Crystal & Symmetry & System & Theory & Result \\
\hline
BaCaSbBr & R$\bar{3}$m, #166 & - & HSE06 hybrid DFT & calculated minimum direct energy gap 2.673 eV \\
CrB-type vanadium monoboride & - & -2.4% uniaxial strain along [010], other dimensions held & HSE06 hybrid DFT & density of states within about 0.2 eV of the Fermi energy 0.199 states/eV per atom; avg. Fermi velocity v$_{F}$ 4.744 10⁵ m/s; E$_{strain}$ 12.29 meV atom⁻¹; axial stress under uniaxial loading (tensile positive) -19.28 GPa \\
HfRhPdCu & Pmmm, #47 & - & DFT (PBEsol) & atomic volume 15 A^3/atom \\
HfAuGa & F-43m & - & GW (G0W0 from r²SCAN) & calculated minimum direct energy gap 1.411 eV \\
Hf2ZrPd3Zn6 & Imm2 & - & DFT (PBEsol) & calculated E$_{g}$ 0.0 eV \\
GaIn$_{2}$P$_{3}$ & Imm2, #44 & - & DFT-LDA & calculated E$_{g}$ 0.7 eV \\
Rb$_{3}$La$_{3}$S$_{3}$Te$_{2}$Se & Cm, #8 & - & SevenNet-0 (machine-learned potential) & atomic volume 35 A^3/atom \\
Nb4Rh4Bi3Sb & P-43m & - & DFT (PBEsol) & ΔE$_{mix}$ vs. F$\bar{4}$3m NbRhSb and F$\bar{4}$3m NbRhBi -2.778 meV atom⁻¹; Hill-averaged Poisson ratio 0.389; longitudinal sound velocity v$_{l}$ (polycrystalline) 4.359 km s⁻¹; polycrystalline transverse sound velocity 1.857 km s⁻¹; Debye temperature Θ$_{D}$ from the average sound velocity 229.4 K \\
ScAlN2 & R-3m & at 5 GPa & PBE0 & calculated minimum direct energy gap 4.615 eV \\
CaCdSe2 & R-3m & - & r2SCAN meta-GGA & effective mass of electrons 0.16 mₑ \\
CsNa2Sb & R-3m & - & r2SCAN meta-GGA & enthalpy of formation -0.6 eV per atom \\
Gd$_{3}$CoSn & Pm$\bar{3}$m, #221 & - & PBEsol+SOC & magnetization M 4.3 μB/atom \\